Computed values

Calculations on the (101) face of orthorhombic PrRu2Si2 (praseodymium ruthenium silicide) [Fddd] with DFT-r2SCAN yield a surface energy σ of 1.57 J/m2. Calculations on the (111) face of sulvanite-type copper vanadium telluride with DFT-r2SCAN (remark: may be polar) yield a surface energy σ of 0.53 J/m2. Calculations on the (0001) face of hexagonal TmV17B36 (thulium vanadium boride) [P6/mmm] with DFT-PBEsol yield a surface energy σ of 2.91 J/m2. With r²SCAN+rVV10, we obtain for the (301) face of tetragonal intermetallic RbKSn2 [I4_1/acd] (remark: perhaps lowered by a distortion) a surface energy σ of 0.35 J/m2. With DFT-r2SCAN, we obtain for the (211) face of orthorhombic Sr4Ti4O11 (strontium titanium oxide) [Amm2] a surface energy σ of 1.16 J/m2. With DFT-r2SCAN, we obtain for the (211) face of tetragonal intermetallic Pt9ZnAl17 [I-4m2] a surface energy σ of 1.45 J/m2. With r²SCAN+D4, we obtain for the (10-12) face of trigonal Ge3TeSe2 [P3m1] a surface energy σ of 0.31 J/m2. With r²SCAN+U, we obtain for the (100) face of schafarzikite-type NiSb2O4 a surface energy σ of 0.49 J/m2. With r²SCAN+rVV10, we obtain for the (10-14) face of rhombohedral CaSnTe2 (calcium tin telluride) [R-3m] a surface energy σ of 0.38 J/m2. With DFT-r2SCAN, we obtain for the (100) surface of AcRhGe3 [Pm-3n] (another cut) a surface energy σ of 0.78 J/m2. With r²SCAN+rVV10, we obtain for the (10-11) surface of Rh2Ge3Te3 [R-3] a surface energy σ of 0.95 J/m2. With r²SCAN+U, we obtain for the (011) face of monoclinic La2NiHfO6 (lanthanum nickel hafnium oxide) [P2_1/c] a surface energy σ of 1.34 J/m2. Calculations on the (0001) face of rhombohedral Zr4Y2C5ClF [R3m] with r²SCAN+rVV10 yield a surface energy σ of 0.20 J/m2. With DFT-r2SCAN, we obtain for the (0001) face of hexagonal intermetallic Y7CdGa16 [P6/mmm] a surface energy σ of 1.35 J/m2. With DFT-r2SCAN, we obtain for the (103) face of tetragonal AlCuBPN4 [I-4] a surface energy σ of 1.85 J/m2. Calculations on the (10-14) face of rhombohedral RbFeCO6Se [R3] with r²SCAN+U+rVV10 (remark: may be polar) yield a surface energy σ of 0.43 J/m2.